Formula  System  Theory  Remark  Result
gas-phase reaction Ta(NtBu)(NEt2)3 → Ta(NtBu)(NHEt)(NEt2)2 + C2H4  -  r2SCAN-D4//PBE0-D3(BJ)  not checked against measurements  Δ‡H at 298 K (one step) 267.6 kJ mol⁻¹
gas-phase reaction CoCp(CO) + SiH3OH → CoH(OSiH3)Cp(CO)  second reactant: a molecular model of a lone silanol, in its smallest model; surface modeled: silica  r2SCAN-D4//ωB97X-D3(BJ)  not checked against measurements  ΔH‡ (298 K, triplet path, vs. separated reactants) 93.3 kJ mol⁻¹
gas-phase reaction In(OiPr)3 → InH(OiPr)2 + Me2CO  -  CCSD(T)//PBE0-D3(BJ)  not checked against measurements  Δ‡H at 298 K (one step) 125.4 kJ mol⁻¹
gas-phase reaction TaF4(OiPr) → TaF4(OH) + propene  -  r2SCAN-D4//PBE0-D3(BJ)  not checked against measurements  Δ‡H at 298 K (one step) 168.0 kJ mol⁻¹
the gas-phase reaction OCHNCO → NHCO + CO  -  r2SCAN+rVV10//PBE0-D3(BJ)  the same calculation in ωB97M-V missed its lab check on main-group barriers  one-step enthalpy of activation, 298 K 219.9 kJ mol⁻¹
RhCl2 + SiCl4 abstraction channel of the gas-phase RhCl3 + SiCl3 reaction  -  PW6B95-D3(BJ)//ωB97X-D3(BJ)  the same calculation in ωB97M-V missed its lab check on activation energies; a ground state's spin is unsure  ΔH‡(298 K) relative to separated reactants on the doublet surface -39.1 kJ mol⁻¹
gas-phase reaction Ti(NMe2)4 + H2 → TiH(NMe2)3 + HNMe2  -  ωB97M-V//PBE0-D3(BJ)  not checked against measurements  enthalpy of activation, ΔH‡, at T = 298 K for a single step, with separated reactants as the zero of enthalpy 113.2 kJ mol⁻¹; ΔG^‡ at 298 K, 1 bar for one step, referenced to isolated reactants 155 kJ mol⁻¹; ΔG^‡ at 500 K, 1 bar for one step, referenced to isolated reactants 182 kJ mol⁻¹; ΔG^‡ at 700 K, 1 bar for one step, referenced to isolated reactants 209 kJ mol⁻¹
the gas-phase oxidative addition Ir(CH2CHCH2)(CO)3 + Si2H6 → Ir(CH2CHCH2)(SiH3)2(CO)3  -  PW6B95-D3(BJ)//ωB97X-D3(BJ)  the same calculation in ωB97M-V missed its lab check on activation energies; part of the path wasn't followed, so the barrier may be higher  activation enthalpy ΔH‡ at 298 K for the singlet pathway from isolated reactants 55.0 kJ mol⁻¹
gas-phase reaction Ru(EtCp)(dmpd) + H2O → Ru(dmpd)(OH) + EtCpH  dmpd: 2,4-dimethylpentadienyl  CCSD(T)//PBE0-D3(BJ)  not checked against measurements; the saddle lies below the separated products; the barrier from the reactants' complex may be much higher  enthalpy of activation, ΔH‡, at T = 298 K for a single step, with separated reactants as the zero of enthalpy 182.8 kJ mol⁻¹
gas-phase reaction AlH2Ph → AlH + C6H6  -  ωB97M-V//PBE0-D3(BJ)  not checked against measurements  Δ‡H at 298 K (one step) 301.4 kJ mol⁻¹; one-step activation free energy at 298 K and 1 bar 298 kJ mol⁻¹; one-step activation free energy at 500 K and 1 bar 297 kJ mol⁻¹; one-step activation free energy at 700 K and 1 bar 296 kJ mol⁻¹
gas-phase reaction SiCl3(OiPr) → SiHCl3 + Me2CO  -  PBE0-D3(BJ)  not checked against measurements  Δ‡H at 298 K (one step) 275.6 kJ mol⁻¹; ΔS^‡ for one step at 298 K, 1 bar -7 J/(mol K)
the gas-phase reaction Ti(OEt)4 + NH3 → Ti(NH2)(OEt)3 + EtOH  -  CCSD(T)//PBE0-D3(BJ)  not checked against measurements; the saddle lies below the separated products; the barrier from the reactants' complex may be much higher  enthalpy of activation, ΔH‡, at T = 298 K for a single step, with separated reactants as the zero of enthalpy 50.0 kJ mol⁻¹